r2SCAN ΔSCF on r2SCAN+rVV10 geometries predicts that a surface Ti atom (bonded to 5 N, and to 2 N of the adsorbate; 0.2 Å above the adsorbate-free surface's top heavy atom) beside intact adsorbed N2O on clean (100)-oriented TiN surface (surface concentration Γ = 0.86 nm⁻²) (remark: its lab check passed, but had no case like this; at best metastable, as a reacted form is lower) has a ΔEB(Ti 2p3/2) relative to the substrate line of 0.35 eV, an initial-state contribution to the Ti 2p3/2 core-level shift relative to the substrate peak of 0.23 eV and a ΔBE_final(Ti 2p3/2) vs. substrate peak of 0.12 eV.